DFT results

DFT-PBEsol predicts that the (010) face of orthorhombic RhIrLa2Mg4 in Amm2, no. 38 (10.4 Å thick) has a density of states within about 0.2 eV of the Fermi level of 0.609 states/eV per atom.

DFT-PBEsol gives the (010) face of orthorhombic VZr2CN2 in Imm2, no. 44 (9.0 Å thick) a density of states within about 0.2 eV of the Fermi level of 0.383 states/eV per atom.

hybrid DFT (HSE06) predicts that the (10-10) surface of Sc2Fe3Si in P63/mmc (4.2 Å film) has a density of states within about 0.2 eV of the Fermi level of 0.315 states/eV per atom and a spin polarisation near the Fermi level of 15.90 %.

rVV10 gives orthorhombic NdTe3 in Cmcm, no. 63 (remark: doubtful) a density of states within about 0.2 eV of the Fermi level of 0.481 states/eV per atom and a spin polarisation near the Fermi level of 42.30 %.

DFT (LDA) gives a slab model of the (100) surface of Ba2As (~10 Å thick, outermost Ba replaced by La) a density of states within about 0.2 eV of the Fermi level of 0.584 states/eV per atom.

DFT-PBEsol gives the (101) face of bct Sn in I4/mmm, no. 139 (15.4 Å thick) a density of states within about 0.2 eV of the Fermi level of 0.594 states/eV per atom.

MS0 gives the (010) face of orthorhombic Al6RhIr5 in Cmmm, no. 65 (12.7 Å thick) a density of states within about 0.2 eV of the Fermi level of 0.297 states/eV per atom.

DFT (LDA) predicts that the (100) face of orthorhombic CuAuLa2 in Pmn21, no. 31 (9.3 Å thick) (remark: doubtful) has a density of states within about 0.2 eV of the Fermi level of 0.988 states/eV per atom.

TM predicts that the (110) surface of ScAuAgGa in F-43m (9.2 Å film) has a density of states within about 0.2 eV of the Fermi level of 0.511 states/eV per atom.

DFT (r2SCAN) gives the (11-20) face of trigonal Zr2O in P-3m1, no. 164 (4.9 Å thick) a density of states within about 0.2 eV of the Fermi level of 0.789 states/eV per atom.

DFT (LDA) predicts that tetragonal VTi4N4 in I4/m, no. 87 has a density of states within about 0.2 eV of the Fermi level of 0.483 states/eV per atom.

DFT (r2SCAN) predicts that the (100) surface of Hf2Ti4In3 in C2/m (13.8 Å film) has a density of states within about 0.2 eV of the Fermi level of 0.871 states/eV per atom.